DFT results

(010) monoclinic Al4Co3 surface in Cm, 5.4-Å-thick slab by PET-OMat-S (machine-learned potential) -> surface formation energy 1.99 J m-2
SnPtTe4 in Imma by DFT (PBEsol) -> average DOS within approximately ±0.4 eV of the Fermi level 0.472 states/eV per atom
FeCu in P4/mmm, (110) surface, 3.5 Å film by RPBE -> calculated band gap 0.00 eV
zincblende gallium mononitride in F-43m, point defect Si_Ga, substitution level 1/16 by PBE+D3(BJ) (remark: doubtful: it includes the strain energy of another functional's geometry) -> ΔE_sub -0.35 eV